{"formula": "B13Si2", "sg": "R-3m", "xc": "RPBE", "formation enthalpy [eV/atom]": 0.2}
{"formula": "SnBi2ZnO6", "sg": "R3", "xc": "MACE-MPA-0 (machine-learned potential)", "formation enthalpy [eV/atom]": -1.5}
{"formula": "PbCsCl3", "sg": "Pnma", "xc": "PET-OMat-S (machine-learned potential)", "formation enthalpy [eV/atom]": -1.7}
{"formula": "Cu3Sr2O4Br2", "sg": "I4/mmm", "xc": "MACE-MPA-0 (machine-learned potential)", "formation enthalpy [eV/atom]": -1.6}
{"formula": "Zr2SrBaO6", "sg": "P4/mmm", "xc": "DFT (PBE)", "remark": "doubtful: it includes the strain energy of another functional's geometry", "formation enthalpy [eV/atom]": -3.4}
{"formula": "GaAlY2N4", "sg": "R3m", "xc": "revTPSS", "remark": "doubtful: it includes the strain energy of another functional's geometry", "formation enthalpy [eV/atom]": -1.1}
{"formula": "FeCoP", "sg": "Amm2", "xc": "MACE-MPA-0 (machine-learned potential)", "formation enthalpy [eV/atom]": -0.5}
{"formula": "Pr2CuS4", "sg": "I4/mmm", "xc": "PET-OMat-S (machine-learned potential)", "formation enthalpy [eV/atom]": -1.4}
{"formula": "GeScInTe4", "sg": "Cmme", "xc": "PW91", "remark": "doubtful: it includes the strain energy of another functional's geometry", "formation enthalpy [eV/atom]": -0.5}
{"formula": "BaAl2SnO6", "sg": "I-42m", "xc": "r2SCAN meta-GGA", "remark": "doubtful: it includes the strain energy of another functional's geometry", "formation enthalpy [eV/atom]": -2.6}
{"formula": "GeSi4C4Sn", "sg": "P3m1", "xc": "DFT-LDA", "remark": "doubtful: it includes the strain energy of another functional's geometry", "formation enthalpy [eV/atom]": 0.0}
{"formula": "GaInSe3", "sg": "R3c", "xc": "SevenNet-0 (machine-learned potential)", "formation enthalpy [eV/atom]": -0.4}